Calculated properties

DFT (r2SCAN) predicts that Ta2PtGa3 (R-3m) (on the lattice of Ta2PtCu3) has a mean density of states in a window of roughly ±0.2 eV centred on E_F of 0.323 states/eV per atom.